Within SevenNet-0+D3(BJ) (machine-learned potential), Hg2ZnSe3 in C2 is found to have a G_VRH of 11.41 GPa, a VRH-averaged elastic modulus E of 30.59 GPa, a ν (Hill average) of 0.341, a polycrystalline longitudinal sound velocity of 2.446 km/s, a S-wave velocity of the polycrystalline material of 1.201 km/s and a Debye temperature derived from elastic moduli of 138.0 K.
Within DFT-r2SCAN, V1 Zr1 in Pm-3m, cubic is found to have a magnetic moment per atom of 0.0 μ_B/atom.
La2 Mg1 Mo1 O6 in R-3, rhombohedral was studied in DFT-PBE, where its electronic DOS in a window of about ±0.2 eV centered on the Fermi energy equals 0.467 states/eV per atom and its spin polarization near E_F equals 100 %.
Within DFT (LDA), Ge2SSe in P4/mmm is found to have a formation energy of -0.3 eV/atom.